Calculated properties

Compound, Symmetry, Theory, B0 [GPa]
Hf3Ti2Ta7Au3, Cmmm, DFT (PBEsol), 171
ZnNi12O6(OH)10F4, Cm, r2SCAN+U, 98
YRh6As4, P-6m2, r2SCAN meta-GGA, 194
Li7Ag5Sc4Sn4O20, C2/m, r2SCAN+rVV10, 107
1T-titanium diselenide, -, r2SCAN+D4, 33
Ti6TaPd9, P4mm, r2SCAN meta-GGA, 178
Mn2Sc3AlO8, P4332, r2SCAN+U, 166
LiSi2BO6, I-42d, r2SCAN meta-GGA, 73